Computed values

Mo2Ti, thin (110)-oriented layer, thickness ≈ 11 Å, Nb substituted for the outermost Ti by HSE06 -> WF 4.58 eV
TaV2Ge6 [C222], (001) surface, 6.6 Å film by r2SCAN -> WF 4.41 eV
RhCu3Ga3 [P63/m], (0001) surface, 4.1 Å film by PBEsol -> WF 4.48 eV
tetragonal PdIr2Si2(1 0 0) slab [P4/mbm, no. 127], 10.5 Å thin film by r2SCAN+SOC -> WF 5.07 eV
orthorhombic Sn2AuPd8(0 0 1) slab [Immm, no. 71], 6.0 Å thin film by rev-vdW-DF2 -> WF 5.11 eV
orthorhombic LaSr2F8(0 0 1) slab [Immm, no. 71], 18.2 Å thin film by PBEsol -> WF 6.29 eV
monoclinic WGeAs(0 1 0) slab [C2/m, no. 12], 8.1 Å thin film by r2SCAN -> WF 4.86 eV
LaCa, thin (110)-oriented layer, approx. thickness: 10 Å, orientation: {100} (parent cubic basis), substitution: Sr for outermost Ca by r2SCAN -> WF 2.68 eV
monoclinic AgCr2S4(0 0 1) slab [C2/m, no. 12], 10.5 Å thin film by r2SCAN (remark: doubtful) -> WF 5.21 eV
tetragonal Ir3Hf2Mg(1 1 0) slab [P4/mmm, no. 123], 6.7 Å thin film by PBEsol -> WF 4.48 eV
Al2CoY, thin (001)-oriented layer, thickness ≈ 14 Å, Si substituted for the outermost Al by HSE06 -> WF 4.34 eV
trigonal TaSeTe [P3m1, no. 156], two-dimensional (2D) nanosheet, 2L by HSE06+D3(BJ) (remark: doubtful) -> WF 4.78 eV
InZr3, thin (0001)-oriented layer, thickness ≈ 10 Å, Sn substituted for the outermost In by PBEsol -> WF 4.18 eV
Zr6NbRh5 [Immm], (001) surface, 6.9 Å film by HSE06 -> WF 4.02 eV
tetragonal SnGaAu2La(1 0 0) slab [P4/nmm, no. 129], 9.1 Å thin film by PBEsol -> WF 4.11 eV
monoclinic FeMnS3(0 1 0) slab [P21/m, no. 11], 8.1 Å thin film by PBEsol (remark: doubtful) -> WF 5.36 eV
WSi, thin (101)-oriented layer, thickness ≈ 11 Å, Al substituted for the outermost Si by r2SCAN -> WF 4.65 eV
orthorhombic Sr3NaSb2H(1 0 0) slab [Immm, no. 71], 11.8 Å thin film by r2SCAN -> WF 3.28 eV
AgPt5Mg6, thin (001)-oriented layer, thickness ≈ 14 Å, indexed as {101} in the underlying tetragonal cell by optB88-vdW -> WF 4.39 eV
GaAlSe3, neutral Ga vacancy in a sheet, 30-atom cell by PBEsol (remark: doubtful) -> WF 5.29 eV
tetragonal AlMoHf6(1 0 0) slab [I4/mmm, no. 139], 9.0 Å thin film by HSEsol -> WF 4.10 eV
tetragonal ZnLaCa(1 0 0) slab [I4mm, no. 107], 7.2 Å thin film by r2SCAN -> WF 2.87 eV
tetragonal CuBaAs(1 0 0) slab [I41md, no. 109], 6.6 Å thin film by PBEsol -> WF 3.20 eV
ScLa4, thin (110)-oriented layer, approx. thickness: 8 Å, orientation: {100} (parent cubic basis), substitution: Gd for outermost La by HISS -> WF 3.23 eV
tetragonal ordered Hf0.5Ti1.5Cu(1 1 0) slab [P4mm, no. 99], 6.3 Å thin film by r2SCAN -> WF 3.97 eV
hexagonal CrBa3N3(0001) slab [P63/m, no. 176], 13.5 Å thin film by r2SCAN+rVV10 -> WF 2.29 eV
monoclinic VTi2HfSe8 [P2/m, no. 10], two-dimensional (2D) nanosheet, 2L by r2SCAN+D3(BJ) -> WF 5.75 eV
hexagonal Zn3Ta(0001) slab [P63/mmc, no. 194], 20.0 Å thin film by HSE06 -> WF 4.24 eV
tetragonal CuSr2(1 1 0) slab [I4/mmm, no. 139], 8.0 Å thin film by rev-vdW-DF2 -> WF 2.65 eV
tetragonal ZnNi2Co(1 0 0) slab [I4/mmm, no. 139], 3.5 Å thin film by PBEsol+SOC -> WF 4.72 eV
Zn6CuZr2, thin (0001)-oriented layer, ~11 Å thick, indexed on the ordered crystal's axes by HSE06 -> WF 4.39 eV
tetragonal Ga4PtIr3(1 1 0) slab [P4/mmm, no. 123], 6.2 Å thin film by r2SCAN -> WF 4.93 eV